Calculated properties

reduced-density amorphous InGaZnO$_4$ (ρ = 4.75 g cm⁻³), Ga atom (bonded to 4 O; 2.93 Å from the defect) at an O vacancy (charge +2; the missing O was bonded to 2 Ga and 1 Zn; nearest metals Ga at 2.5 Å, Ga at 2.9 Å, Zn at 3.0 Å, Ga at 3.6 Å and In at 3.8 Å) / HSE06 on r2SCAN geometries (remark: such values missed their lab check; a learned potential made the glass) / quadrupole coupling C_Q of ⁷¹Ga: 21.4 MHz